Simulation summary

thermal ALD of Mo on Mo(110) from MoO2Cl2, then H2, doses: 10 Pa for 2 s then 100 Pa for 10 s, with 5 s purges by a mean-field microkinetic model on RPBE//rev-vdW-DF2 (worse than guessing on published processes) (remark: this model missed its lab check; saturation is unsure, as dense layers rebuild the surface; no growth of Mo; that may be false, as this functional puts deposition too far uphill) -> net Mo gain per ALD cycle at a substrate temperature of 100 °C 0.00 atoms/nm², net Mo gain per ALD cycle at a substrate temperature of 200 °C 0.00 atoms/nm², net Mo gain per ALD cycle at a substrate temperature of 300 °C 0.00 atoms/nm², net Mo gain per ALD cycle at a substrate temperature of 400 °C 0.00 atoms/nm²
Pt_4/m-HfO<sub>2</sub>(-111) (clean surface), most stable cluster geometry obtained, surface reaction not included by GGA-PBEsol (remark: the same calculation in r2SCAN+rVV10 missed its lab check; a cluster changed between flat and heaped in this method) -> energy per metal atom referenced to the bulk phase of the metal 1.71 eV, ΔE of fission into supported clusters of size 2 and 2 2.92 eV
breakup of surface-bound ScI<sub>3</sub> into an adsorbed ScI<sub>2</sub> fragment and one iodine adatom on the scandium/silicon-terminated (010) face of ScSi (c the shortest axis, b the longest) by harmonic transition-state theory on rev-vdW-DF2 (remark: this method missed its lab check on barriers) -> log10 of the rate constant of the forward reaction in s⁻¹ at 200 °C 4.3, log10 of the rate constant of the forward reaction in s⁻¹ at 300 °C 5.8, log10 of the rate constant of the forward reaction in s⁻¹ at 400 °C 6.8, log10 of the reactive sticking coefficient at 300 °C 0.0
amorphous multicomponent oxide with In, Ga and Zn cations in a mole ratio of 3:1:1, 14 Zn atoms, defect-free, melt-quenched sample 4 by HSE06 on r2SCAN geometries (remark: such values missed their lab check; a learned potential made the glass) -> average magnitude of the ⁶⁷Zn quadrupole coupling constant C_Q over all Zn atoms 19.9 MHz, mean abs(C_Q) of ⁶⁷Zn (10 sites, Zn–O CN = 4) 20.5 MHz, mean abs(C_Q) of ⁶⁷Zn (4 sites, Zn–O CN = 5) 18.4 MHz
gas-phase DEA channel AlBr<sub>3</sub>(thf) + e⁻ → AlBr<sub>3</sub>⁻ + THF, thf: tetrahydrofuran by r2SCAN-D4//ωB97X-D3(BJ) (remark: not checked against measurements) -> minimum energy thermochemically required for the reaction at 0 K -0.12 eV
dissociative (e,2e) reaction of gas-phase SnOBr<sub>2</sub> leading to neutral SnOBr and the Br⁺ ion by r2SCAN-D4//ωB97X-D3(BJ) (remark: not checked against measurements) -> minimum energy thermochemically required for the reaction at 0 K 14.22 eV
CH<sub>3</sub>O* → HCHO* + H* on the Si/Ti-terminated C54-TiSi<sub>2</sub>(131) surface (lattice parameters a < b < c) by optB88-vdW//rev-vdW-DF2 (remark: the same calculation in rev-vdW-DF2 missed its lab check; the surface itself rearranges; the barrier may be too low, as DFT didn't follow the whole path) -> activation energy from the adsorbed reactant 1.38 eV
interstitial O in amorphous In-Ga oxide (In:Ga = 2:1), at a site where it rests at charge 0 as a peroxide ion, with O bonded to Ga at 1.90 Å, In at 2.28 Å, and O bonded to Ga at 1.89 Å, In at 2.48 Å by HSE06 (relaxed in HSE06) (remark: a learned potential made the glass; not checked against measurements, and a related check on crystals missed; the RPA puts such levels lower in energy; one site in one model; the glass itself moved as HSE06 relaxed it) -> E<sub>CBM</sub> - E(0/2−) 0.73 eV
amorphous multicomponent oxide with In, Ga and Zn cations in a mole ratio of 1:2:1, O atom (bonded to 1 In, 1 Ga and 2 Zn at 1.98 to 2.42 Å), defect-free, melt-quenched sample 3 by LAK on r2SCAN geometries (remark: such values missed their lab check; a learned potential made the glass) -> electric quadrupole coupling constant C_Q of the O-17 nucleus -2.60 MHz
O-deficient site (V_O) with 2 F added, close to the a-HfO<sub>2</sub>/a-InGa<sub>3</sub>Zn<sub>2</sub>O<sub>8</sub> interface, 5.8 Å into the a-HfO<sub>2</sub> from interface 1 by r²SCAN (remark: one site in one model; shallow levels aren't counted) -> stable charge q between the valence and conduction band edges of a-InGa<sub>3</sub>Zn<sub>2</sub>O<sub>8</sub> 0.00 e
the aqueous cleavage of the Si-C bond of Si(OH)3-CH2SiH3 (a cluster model of SiC or SiCO) by HF, 4 further explicit waters, etchant at 1 mol/L, dissociative path by B3LYP-D4/C-PCM (remark: this method missed its lab check) -> Gibbs free energy increase at 25 °C between the two points that define the ωB97M-V barrier 158.1 kJ mol⁻¹
O vacancy occupied by a single H atom in amorphous In-Ga-Zn-O (In:Ga:Zn = 4:1:1), average over sites by HSE (remark: a learned potential made the glass; not checked against measurements; leaves out levels buried in the valence band, so may be too shallow; some of its traps are shallow in r2SCAN, and may ionise in a larger cell) -> occupied Kohn-Sham defect level with respect to the conduction band edge, charge -1 -0.70 eV
the aqueous cleavage of the Si-H bond of SiH(SiH3)2-H (a cluster model of silicon) by water, 2 further explicit waters, in pure water, direct path with no adduct by PBE0-D3(BJ)/SMD//B3LYP-D4 (remark: this method missed its lab check; the change with temperature is unreliable) -> decadic logarithm of the Eyring–Polanyi rate per bond in s⁻¹ at 80 °C in neat water -7.9, decadic logarithm of the Eyring–Polanyi rate per bond in s⁻¹ at 160 °C in neat water -5.7
aluminium (Al) [Fm-3m], step running along the [011] direction on the (100) facet, not reconstructed, height of one monolayer by RPBE on rescaled PBEsol geometries (remark: not checked against measurements; not converged with the slab's thickness or the k-mesh; not resolved from the numerical error) -> inverse-square step repulsion constant A (A/w² contribution to the step energy per length at separation w) -1 meV Å
pristine rhodium (111) substrate, C atom (bonded to 3 H and Si; one of 2 alike) of intact adsorbed SiMe2(NMe2)2, areal coverage of 1.01 per square nanometer by r2SCAN on r2SCAN+rVV10 geometries -> net Bader charge of the carbon atom in the ground state -0.84 e, range (max − min) of C 1s shifts over like atoms in the initial-state approximation 0.16 eV
reaction Si(CH3)2(OCH(CH2N(CH3)2)(CH3))* → Si(CH3)(OCH(CH2N(CH3)2)(CH3))* + CH3* on Cu(111) by harmonic transition-state theory on rev-vdW-DF2 (remark: this method missed its lab check on barriers) -> log10 of the rate constant of the forward reaction in s⁻¹ at 200 °C 2.6, log10 of the rate constant of the forward reaction in s⁻¹ at 300 °C 4.5, log10 of the rate constant of the forward reaction in s⁻¹ at 400 °C 5.9, log10 of the reverse rate constant in s⁻¹ at 300 °C, per site at unit coverages 9.7
gas-phase dissociative ionization e⁻ + InMe(acac) → In(acac)⁺ + CH3 + 2 e⁻, acac: acetylacetonato by B2GP-PLYP-D3(BJ)//ωB97X-D3(BJ) (remark: not checked against measurements) -> minimum energy thermochemically required for the reaction at 0 K 8.47 eV
non-crystalline SiOₓ of composition x = 1.5 (Si<sub>44</sub>O<sub>66</sub> cell), reaction Si-Si + H2O → Si-OH + H-Si of one molecule with one Si-Si bond, selected typical bond: 2.33 Å, target Si coordination: 3 O and 1 Si, leaving Si coordination: 1 O and 3 Si, angles to the bond at the leaving atom: 104°, 108°, 114° by r2SCAN on r2SCAN+rVV10 geometries (remark: the same calculation in r2SCAN+rVV10 missed its lab check on reaction energies; the glass is a bond-switching model) -> ΔE<sub>rxn</sub> (vs. free molecule + empty glass, negative = favourable) -0.42 eV
dissociation of GeOI⁻ into GeO and I⁻ in the gas phase by ωB97M-V//ωB97X-D3(BJ) (remark: not checked against measurements) -> dissociation energy at 0 K 0.87 eV
Ti(OiPr)4 adsorbed on a free monolayer of MoS2, with one top S in 16 missing, coverage 0.72 × 10¹⁴ cm⁻², molecular state by r2SCAN+rVV10 -> net QTAIM charge of the adsorbate -0.02 e, vacuum level shift ΔE<sub>vac</sub> due to adsorption -0.64 eV
hafnium zirconate (HfZrO<sub>4</sub>) [Pc], substitutional nitrogen on the oxygen site (N<sub>O</sub>), polar orthorhombic phase, Hf and Zr in alternate (001) planes, charge +2, spin 1/2, on the O site with 2 Hf and 1 Zr at a mean 2.11 Å, about C1 symmetry, nucleus: O with 2 Hf at 2.12 to 2.28 Å and 2 Zr at 2.16 to 2.20 Å, 2.52 Å from the atom with the most spin by HSE -> smallest-magnitude principal value of the ¹⁷O hyperfine tensor -2.84 MHz, ¹⁷O A-tensor eigenvalue of intermediate magnitude -2.93 MHz, ¹⁷O HFC principal value A<sub>ii</sub> (greatest in magnitude) -10.3 MHz, core-polarisation term of the isotropic ¹⁷O HFCC 1.68 MHz
amorphous Al<sub>2</sub>O<sub>3</sub> with 7.2 OH/nm², reaction [C6H5N]H* + MoO2Br2 → [C6H5N]MoO2Br* + HBr at a full inhibitor layer of aniline (bound by aniline + OH* → C6H6N* + H2O; 4.5 per nm²), less one molecule per cell,, 1.11 nm² supercell by r2SCAN+rVV10 (remark: one patch of a glass that a learned potential made; the slab has a lower form) -> d(H–Br) of the reacting pair at the TS 1.59 angstrom, d(Mo–N) of the reacting pair at the TS 2.02 angstrom, d(N–H) of the reacting pair at the TS 1.55 angstrom, d(Mo–Br) of the reacting pair at the TS 3.34 angstrom
amorphous In-Ga mixed oxide with a molar In-to-Ga ratio of 3:1, O atom (bonded to 2 In and 1 Ga; 3.09 Å from the defect) at interstitial H (charge -1; as a hydroxyl; nearest metals In at 2.6 Å, In at 2.7 Å, In at 2.8 Å, In at 2.9 Å and In at 3.1 Å) by r²SCAN (remark: not checked against measurements; a learned potential made the glass; it may ionize in a larger cell; metals trap two of the electrons, and in HSE06 such forms are almost never as stable as charge +1; without the cell's charged background, about 0.2 eV higher per unit of positive charge; with the core hole its sign may differ) -> initial-state ΔBE(O 1s) vs. the O mean in the defect-free film -0.30 eV, O 1s binding energy shift in the initial-state approximation, relative to the same atom without the defect -0.13 eV
amorphous In-Ga-Zn oxide (In:Ga:Zn = 2:1:2), O atom (bonded to 2 In and 2 Zn; 3.37 Å from the defect) at interstitial H (charge -1; as H on metal; nearest metals Zn at 1.6 Å, Ga at 1.8 Å, In at 3.0 Å, Zn at 3.5 Å and In at 3.5 Å) by HSE06 on r2SCAN geometries (remark: such values missed their lab check; a learned potential made the glass; usually not the lowest form at this charge; includes a lasting rearrangement of the glass) -> electric quadrupole coupling constant C_Q of the O-17 nucleus 2.01 MHz
amorphous multicomponent oxide with In, Ga and Zn cations in a mole ratio of 4:2:3, O atom (bonded to 3 In; 2.13 Å from the defect) at interstitial H (charge -1; as a hydroxyl; nearest metals In at 2.6 Å, In at 2.7 Å, In at 3.0 Å, Zn at 3.0 Å and In at 3.2 Å) by r²SCAN (remark: such values missed their lab check; a learned potential made the glass; metals trap two of the electrons, and in HSE06 such forms are almost never as stable as charge +1) -> electric quadrupole coupling constant C_Q of the O-17 nucleus 4.31 MHz, quadrupolar asymmetry 0.32
gas-phase dissociative electron attachment e⁻ + Et2O → CH3CHOCH2CH3⁻ + H, parent molecule: diethyl ether by CCSD(T)//ωB97X-D3(BJ) (remark: not checked against measurements) -> minimum energy thermochemically required for the reaction at 0 K 4.19 eV
bare Si(100), with buckled dimers (p(2×2)), Cl atom (bonded to Si of the surface; one of 2 alike) of reacted SnCl4 (split into Cl2Sn (on Si) and 2 × Cl (on Si)), coverage 0.85 per nm² by PBEsol ΔSCF on r2SCAN+rVV10 geometries (remark: its lab check passed, but had no case like this; other products may be lower) -> Cl 2p3/2 XPS binding energy referred to the vacuum level of the surface before adsorption and calibrated to a single measured peak 204.06 eV
BaAg [Pnma], r2SCAN-relaxed structure, b < c < a by GGA-PBEsol -> product of bulk resistivity and electron mean free path for current along a, with constant mean free path 30.3 ×10⁻¹⁶ Ω m², ρ₀λ product along b (constant mean free path approximation) 23.8 ×10⁻¹⁶ Ω m², ρ₀λ product along c (constant mean free path approximation) 30.2 ×10⁻¹⁶ Ω m², ρλ product (constant mean free path, from the direction-averaged conductivity) 27.7 ×10⁻¹⁶ Ω m²
boron monoarsenide (BAs) [F-43m], 90-degree Shockley partial, Burgers vector 1/6⟨112⟩, line along ⟨110⟩, glide plane (111), core structure: glide set, with the single-period reconstruction, dipole array with cores 16 Å apart by r²SCAN (remark: not checked against measurements) -> min. ΔV<sub>Voronoi</sub>/V<sub>bulk</sub>, B core -8.0 %, upper limit of the per-atom Voronoi volume change with respect to the perfect crystal, B core 7.6 %
InGaZnO<sub>4</sub> (amorphous, quench rate = 270 K/ps), O atom (bonded to 3 Zn at 1.87 to 1.91 Å), defect-free, melt-quenched sample 5 by r²SCAN (remark: such values missed their lab check; a learned potential made the glass) -> electric quadrupole coupling constant C_Q of the O-17 nucleus 4.88 MHz, quadrupolar asymmetry 0.08
amorphous Ga-Zn mixed oxide with a molar Ga-to-Zn ratio of 5:1, O atom (bonded to 2 Ga and 1 Zn; 3.64 Å from the defect) at an O vacancy (charge +2; the missing O was bonded to 3 Ga and 1 Zn; nearest metals Ga at 1.9 Å, Zn at 2.4 Å, Ga at 2.4 Å, Ga at 2.5 Å and Ga at 3.2 Å) by r²SCAN (remark: not checked against measurements; a learned potential made the glass; without the cell's charged background, about 0.2 eV higher per unit of positive charge; with the core hole its sign may differ) -> initial-state ΔBE(O 1s) vs. the O mean in the defect-free film 0.39 eV, O 1s binding energy shift in the initial-state approximation, relative to the same atom without the defect 0.04 eV
Mg/Ta co-substituted wurtzite AlN with cation-site fractions of 4.17% Mg and 2.08% Ta, σ = 0, single SQS configuration, Al<sub>45</sub>Mg<sub>2</sub>TaN<sub>48</sub> by HSE (remark: not checked against measurements) -> a lattice parameter 3.124 angstrom, unit-cell edge c 4.981 angstrom